Simulation summary

* AlB2-type niobium diboride: PBEsol electronic DOS in a window of about ±0.2 eV centered on the Fermi energy 0.343 states/eV per atom, average v_F 8.143 10⁵ m/s
* orthorhombic C4NbSi4Sn (#44): PBE electronic DOS in a window of about ±0.2 eV centered on the Fermi energy 0.340 states/eV per atom
* monoclinic AuCo2Ge4Pd (#6): PBE electronic DOS in a window of about ±0.2 eV centered on the Fermi energy 0.444 states/eV per atom
* tetragonal CdPb2SeTe2 (#107), (001) biaxial strain, ε = +1%: PW91 (remark: doubtful) electronic DOS in a window of about ±0.2 eV centered on the Fermi energy 0.053 states/eV per atom
* GeSiCSn (R3m): LDA electronic DOS in a window of about ±0.2 eV centered on the Fermi energy 0.033 states/eV per atom
* Sn2GeSi2 (R3m): PBEsol electronic DOS in a window of about ±0.2 eV centered on the Fermi energy 0.041 states/eV per atom
* rhombohedral GaInPSb (#160): PBE electronic DOS in a window of about ±0.2 eV centered on the Fermi energy 0.153 states/eV per atom, average v_F 3.620 10⁵ m/s
* rhombohedral Cd2ClP (#166): rSCAN electronic DOS in a window of about ±0.2 eV centered on the Fermi energy 0.144 states/eV per atom
* Ru2FeV (Fm-3m): PBE electronic DOS in a window of about ±0.2 eV centered on the Fermi energy 0.865 states/eV per atom, average v_F 2.999 10⁵ m/s, spin polarisation of the electronic states near the Fermi level -9.47 %, largest local magnetic moment (spin contribution) 3.018 Bohr magnetons
* Hg6PBi (P-6m2): PBE+D3(BJ) electronic DOS in a window of about ±0.2 eV centered on the Fermi energy 0.481 states/eV per atom
* Pd5InP (P4/mmm): WC electronic DOS in a window of about ±0.2 eV centered on the Fermi energy 0.161 states/eV per atom
* orthorhombic Sn2Zr (#70): PBEsol electronic DOS in a window of about ±0.2 eV centered on the Fermi energy 0.360 states/eV per atom